Computed values

| crystal | space group | system | theory | remark | result |
|---|---|---|---|---|---|
| Sr2OBr2 | Ibam | N substituting for O, 1 in 6 | DD-r2SCANH | doubtful | computed largest spacing between adjacent energy levels near the Fermi level 4.008 eV |
| Ba2Pd4AuGe3 | P-4m2 | zinc-on-gold substitution, 1/4 substitution | DFT (PBEsol) | - | substitutional energy -0.42 eV |
| BaCuSnSb | Cmcm | - | PET-MAD-S 1.6 (machine-learned potential) | - | min. optical phonon freq. at Γ (imag. as negative) 51.57 cm⁻¹ |
| Ir5Rh2Co7 | P3m1 | - | MACE-MPA-0 (machine-learned potential) | - | single-crystal elastic constant C44 97.37 GPa; VRH Poisson's ratio 0.296 |
| Hf6PtSe2 (10-10) surface | P-62m | 19.2 Å thick layer | DFT (r2SCAN) | - | average nearest-neighbor distance 2.750 Å; slab thickness d between the centres of the outermost atoms 17.70 Å; shortest interatomic distance 2.606 Å |
| Cu2P | Fm-3m | (111) surface, 15.6 Å film | DFT-LDA | doubtful: it includes the strain energy of another functional's geometry | surface energy γ 0.94 J m⁻² |
| MgZnC2N4 | I212121 | - | PET-OMat-S (machine-learned potential) | - | atomic volume 14.0 A^3/atom |
| Nb2MoAlC2 | P3m1 | neutral Nb vacancy (site 4 of 4), 48-atom cell | DFT (r2SCAN) | doubtful: the cells may differ in a second way, such as a distortion that only some of them made, so their differences needn't come from the stated change | DOS within ~0.4 eV of E_F 0.448 states/eV per atom |
| La2Co2Ge2N (010) surface | C2/m | 9.8 Å thick layer | DFT-LDA | - | DOS within ~0.2 eV of E_F 0.875 states/eV per atom |
| Cu4Al (110) surface | I4/m | 12.2 Å thick layer | EAM (force field) | - | surface energy γ 1.80 J m⁻² |
| PdPtGe (10-10) surface | P63mc | 10.6 Å thick layer | hybrid DFT (HSE06) | - | E_vac − E_F 4.77 eV |
| HfZr2Ti3Sn3 | Amm2 | - | MS-B86bl | - | atomic volume 20.6 A^3/atom |
| Li2CuAs | Cmcm | - | DFT (r2SCAN) | - | incompressibility 43 GPa |
| BiSbO4 | I41/a | - | DFT (PBEsol) | - | effective mass of electrons 0.74 m0 |
| MgHgZn2Se4 | Cm | - | SevenNet-l3i5 (machine-learned potential) | - | E_f -0.69 eV/atom |
| Cu5SbAs2Se8 | P1 | middle impurity pair | DFT (r2SCAN) | - | DOS within ~0.4 eV of E_F 0.438 states/eV per atom |
| NbO (110) surface | Pm-3m | 3.9 Å thick layer | DFT (r2SCAN) | - | surface energy γ 2.89 J m⁻² |
| Nb4GeC2Sb (11-20) surface | P-6m2 | 8.2 Å thick layer | DFT (PBEsol) | - | E_vac − E_F 4.01 eV |
| alpha-TeVO4 (001) surface | - | 18.1 Å thick layer | hybrid DFT (HSE06) | - | electron affinity χ 3.86 eV |
| Ba2CoB2O6 | C2/m | - | hybrid DFT (HSE06) | not the ground state | net spin moment 0.27 μ_B/atom |
| Pb4O7Br | C2/m | distant dopant pair | SOGGA11 | doubtful: it includes the strain energy of another functional's geometry | pair association energy (negative favors association) -1.965 eV |
| Ag7Cu | Cmmm | - | hybrid DFT (HSE06) | doubtful: it includes the strain energy of another functional's geometry | E_f 0.03 eV/atom |
| CaLaPTe (11-20) surface | R3m | 6.5 Å thick layer | DFT-LDA | - | electron affinity χ 3.42 eV |
| InAl3As3Sb | Cm | - | PBEsol0 | - | computed band gap 1.55 eV |
| Ti2Nb2CN3 | C2/m | oxygen-on-nitrogen substitution (next to 3 Nb and 3 Ti), 8.33% O-doped | DFT (PBEsol) | - | DOS within ~0.4 eV of E_F 0.366 states/eV per atom |
| EuFe2Si2 (101) surface | I4/mmm | 10.9 Å thick layer | hybrid DFT (HSE06) | - | net spin moment 2.26 μ_B/atom |
| Bi2Sb4SeTe8 | Cm | - | r2SCAN+D3(BJ) | - | E_f -0.19 eV/atom |
| Fe5Ni6Ge (001) surface | Immm | 10.5 Å thick layer | hybrid DFT (HSE06) | doubtful: the cells may be in different spin or electronic states, so their differences needn't come from the stated change | net spin moment 1.58 μ_B/atom |
| MgTiIrAl | F-43m | - | hybrid DFT (HSE06) | doubtful: it includes the strain energy of another functional's geometry | E_f -0.80 eV/atom |
| NiPdPt6Ge4 | Pm | - | DFT (PBEsol) | doubtful: it relaxed to a cell whose proportions differ from the given one's by over 8% | DOS within ~0.4 eV of E_F 0.335 states/eV per atom; modulus of rigidity (Hill average) 40.07 GPa; VRH-averaged elastic modulus E 112.3 GPa; highest zone-center phonon frequency of the computed cell 277.9 cm⁻¹; E_mix (ref. PdPt3Ge2 and NiPt3Ge2, both Pmc21) 3.275 meV/atom; VRH Poisson's ratio 0.401 |
| Ba2TiTaO6 | Fm-3m | hafnium-on-tantalum substitution, 1/4 substitution | DFT-LDA | - | DOS within ~0.4 eV of E_F 0.206 states/eV per atom |
| MgNi5Te6 | P-31m | - | MACE-MPA-0 (machine-learned potential) | doubtful: the cell and its end members may not have kept one structure | E_mix (ref. MgTe and NiTe, both P63/mmc) 97.05 meV/atom |